Ti4ZnN2 (space group P6_3/mmc) by r²SCAN -> crystal density 5.30 g/cm3, signed distance to the hull of all other phases (positive above) 39 meV/atom, cohesive energy Ec 5.51 eV atom⁻¹, electronic DOS g(EF) 0.87 per eV per atom
Sc7Ir2Te2 (space group Imm2) by r²SCAN -> crystal density 6.53 g/cm3, signed distance to the hull of all other phases (positive above) 6 meV/atom, cohesive energy Ec 5.25 eV atom⁻¹, electronic DOS g(EF) 0.57 per eV per atom